First-principles data

crystal, space group, method, result
TeS2, Pbcn, r2SCAN+rVV10, computed minimum direct energy gap 1.54 eV; computed band gap with SOC 1.49 eV
Ag₂TcCl₆ (silver technetium chloride), "R3̄, #148", HSE06 hybrid DFT, computed minimum direct energy gap 2.69 eV
MnPdO₄ (manganese palladium oxide), "P2₁/c, #14", r2SCAN+U, computed minimum direct energy gap 0.51 eV
PbAmF₇ (lead americium fluoride), "P2₁, #4", HSE06 hybrid DFT, computed minimum direct energy gap 1.96 eV
SrZnSe₂O₈, "R3̄, #148", HSE06 hybrid DFT, computed minimum direct energy gap 5.53 eV; computed band gap with SOC 5.31 eV
Eu₃P₃N₇, "P2/c, #13", r2SCAN meta-GGA, computed minimum direct energy gap 0.59 eV
TlCoHfS₃ (thallium cobalt hafnium sulfide), "P2₁/m, #11", HSE06 hybrid DFT, computed minimum direct energy gap 1.41 eV; computed band gap with SOC 1.32 eV
Ga₂P₃O₉F₃, "P6₃/m, #176", HSE06 hybrid DFT, computed minimum direct energy gap 7.22 eV; computed band gap with SOC 7.16 eV